DFT results

r2SCAN+SOC gives Lu2AlGaC2 in #6 (remark: doubtful: it includes the strain energy of another functional's geometry) an alloy formation enthalpy from the Cmcm parent compounds LuAlC and LuGaC of -5.261 meV per atom.
r2SCAN+SOC gives Lu4AlGa3C4 in Cm (remark: doubtful: it includes the strain energy of another functional's geometry) an alloy formation enthalpy from the Cmcm parent compounds LuAlC and LuGaC of -1.733 meV per atom.